DFT results

| crystal | case | method | remark | result |
|---|---|---|---|---|
| O vacancy with added S near the amorphous Al2O3/amorphous In3GaZn2O8 interface | 0.4 angstroms inside the In3GaZn2O8 (amorphous) from interface 1 | HSE06 | one site in one model; one charge is only metastable; the glass itself may hold the carrier; includes a wider rearrangement of the stack; this method missed its lab check | transition level above valence band of amorphous In3GaZn2O8 (+2/+1) 2.87 eV |
| clean (110) surface of molybdenum | one impact of a neutral 15 eV Ar atom, arriving at 90° to the surface plane, directed at a point 0.1 Å from the highest molybdenum atom, line of approach 0.10 Å from top Mo and 1.47 Å from Mo 2.1 Å down from the top, target at 0 K | PBEsol molecular dynamics | not checked against measurements; one trajectory, not a mean | kinetic energy of the reflected Ar 4.26 eV; share of its energy that the reflected Ar keeps 28.4 % |